Ca5Ge2As (I4/mcm) was studied in DFT-r2SCAN, where its electric field gradient asymmetry η at the germanium nucleus equals 0.30 and its electric field gradient asymmetry η at the arsenic nucleus equals 0.17. Nb2Mn3Ru (C2) was studied in DFT-r2SCAN, where its net magnetization equals 0.00 Bohr magnetons per atom.